* ZnO (space group P63mc) doped with 2.6×10²¹ cm⁻³ In (6.25% of the Zn sublattice), periodically repeated neutral dopants, lattice constants fixed at the undoped r2SCAN values, no SOC: LAK on r²SCAN geometries (remark: not checked against measurements) dopant scattering potential for electrons (rms matrix element times cell volume, between states 0.60 Å⁻¹ apart and 1.05 eV from the band edge) 89 eV Å³
* amorphous InGaZnO4 with 6.9 OH per nm², surface Ga atom (bonded to 4 O, and to N of the adsorbate; 0.8 Å below the adsorbate-free surface's top heavy atom) beside intact adsorbed Hf(NMe2)4, coverage 0.86 per nm²: r²SCAN on r²SCAN+rVV10 geometries (remark: one small patch, and a learned potential made the glass; the surface is metastable, as it has a lower form) Bader charge of Ga (ground state) 1.89 e, Bader charge of Ga (with the core hole, counting its charge) 2.26 e
* α-cristobalite SiO₂ cut along the (101) plane and hydroxylated to 4.9 Q³ Si–OH groups per nm², etch step (*O)SiF3 + HBr(g) → *OH + SiBrF3(g) (HBr breaking the last Si-O back bond; once the site has reacted with 2 HF), periodic slab with a lateral area of 1.63 nm²: rev-vdW-DF2//r²SCAN+rVV10 (remark: not checked against measurements) reaction energy (from the separated reactants to the separated products) 0.37 eV, reaction energy (from the separated reactants to the adsorbed products, before desorption) 0.02 eV, desorption energy of the gaseous product 0.34 eV
* HfO2 on GaAs(110), Hf atom (bonded to 6 O at 2.03 to 2.33 Å and 1 As at 2.82 Å; 1.7 Å into the amorphous HfO2 from the interface) in a stack: PBEsol ΔSCF on HSE06 geometries (remark: atoms' shifts narrowly missed their lab check; one small model of the interface; the frozen core made Hf's shifts 21% too large in test molecules) core-level Hf 4f binding-energy shift (relative to the mean line inside the amorphous HfO2) -0.34 eV, initial-state part of the Hf 4f shift (relative to the mean line inside the amorphous HfO2) 0.05 eV, final-state (screening) part of the Hf 4f shift (relative to the mean line inside the amorphous HfO2) -0.39 eV
* O-site N dopant in amorphous InGaZnO (In/Ga/Zn = 5/1/3), fourfold-coordinated O site, originally 1.92 Å from Ga, 2.14 Å from Zn, 2.26 and 2.28 Å from two In, Fermi level at the bottom of the conduction band, ½N₂ and ½O₂ as references: DFT-HSE06 (remark: a learned potential made the glass; not checked against measurements, and a related check on crystals missed; one site in one model) formation energy (charge +1) 4.94 eV, formation energy (charge -1) 3.71 eV
* α-AlF₃(112̄0) slab, reaction Al* + F* + H2(g) → AlH* + HF(g) at a top Al atom (originally bonded to 5 F), lateral cell area of 1.39 nm²: RPBE//r²SCAN+rVV10 (remark: not checked against measurements) reaction energy of the ligand's uptake 1.50 eV
* substitutional Ag atom in the top layer of Al(111): RPBE on rescaled rev-vdW-DF2 geometries (remark: the same calculation in rev-vdW-DF2 missed its lab check on pure metals) substitution energy (Ag taken from solid Ag, Al returned to solid Al) -0.14 eV, segregation energy (from the like site 4.7 Å deep, negative if this site is favored) -0.31 eV
* bare (0001) surface of hexagonal La₂O₃, reaction La* + CH3OH(g) → La(OCH3)* + H* (on O) at a top La atom (originally bonded to 6 O), lateral cell area of 1.20 nm²: r²SCAN+rVV10 (remark: not checked against measurements) reaction energy of the ligand's uptake -1.05 eV
* abstraction SiH₂Cl₂(g) + SiCl₃(g) → SiH₂Cl(g) + SiCl₄(g): transition-state theory with Eckart tunneling on CCSD(T)//ωB97X-D3(BJ) (remark: this method's rates of abstraction were about tenfold off measurements) log10 of the rate constant in cm³ molecule⁻¹ s⁻¹ (100 °C, high-pressure limit) -24.8, log10 of the rate constant in cm³ molecule⁻¹ s⁻¹ (200 °C, high-pressure limit) -22.4, log10 of the rate constant in cm³ molecule⁻¹ s⁻¹ (300 °C, high-pressure limit) -20.8, log10 of the rate constant in cm³ molecule⁻¹ s⁻¹ (400 °C, high-pressure limit) -19.7
* atomic Cl/Cu(100), clean surface, adsorbate density 0.99 nm^-2: r²SCAN+rVV10 net Bader charge on the adsorbate -0.57 e, work function change on adsorption 0.05 eV, magnitude of the adsorbate's Hirshfeld spin moment 0.00 μB
* elementary step CH₃CHCH₃* + * → CH₃CCH₃* + H* on tetragonal WSi₂(112) with Si termination: RPBE//rev-vdW-DF2 (remark: the barrier may be too low, as DFT didn't follow the whole path) activation barrier from the adsorbed reactant 1.88 eV
* scandium-doped tetragonal Hf₀.₅Zr₀.₅O₂ (space group P42/nmc) with Sc on 6.25% of its cation sites and compensating vacancies on 1.56% of its O sites, εxx = εyy = -3% referred to the polar phase's (111) plane, this phase's own lowest-energy orientation, one SQS realization, Hf₁₅Zr₁₅Sc₂O₆₃: DFT (LDA) (remark: the same calculation in r2SCAN+rVV10 missed its lab check; the tetragonal cell is distorted, and is tetragonal only on average) energy relative to the polar Pca21 film -30.2 meV per formula unit
* elementary step CO_ads → C_ads + O_ads at the Si-terminated CoSi₂(111) surface: r²SCAN+rVV10//rev-vdW-DF2 (remark: the same calculation in rev-vdW-DF2 missed its lab check; the surface itself rearranges; a much lower path may exist) activation barrier from the adsorbed reactant 2.27 eV, energy of the transition state relative to the gas-phase reactant 0.52 eV
* amorphous indium gallium zinc oxide with an atomic ratio of In:Ga:Zn = 2:1:2, O atom (bonded to 4 In at 2.15 to 2.35 Å), no defects, quench #3: DFT-r2SCAN (remark: such values missed their lab check; a learned potential made the glass) quadrupole coupling C_Q of ¹⁷O -3.12 MHz, field-gradient asymmetry η 0.53
* bare α-Al2O3(0001), Pt atom (bonded to 8 C) of intact adsorbed Pt(MeCp)Me3, coverage 0.73 per nm²: PBEsol ΔSCF on r²SCAN+rVV10 geometries (remark: its lab check passed, but had no case like this; its calibration, in a metal, may not carry over; less sure for a transition metal in a compound) core-level Pt 4f7/2 binding energy (from the vacuum level of the adsorbate-free surface, calibrated to one measured line) 78.81 eV
* a 2-atom Cu cluster on Si(100)-(2×1), with one NH2 and one H on each dimer, and every NH2 on the same side of the row, unreacted with the surface: rev-vdW-DF2 (remark: the same calculation in r2SCAN+rVV10 missed its lab check; may include a change of the surface itself; an atom lies within the surface; a much lower form may have been missed; rests on an intact structure that is metastable against reacting with the surface; the heaped form may be barely stable, or a saddle) energy of the heaped or upright form less the flat-lying form 1.08 eV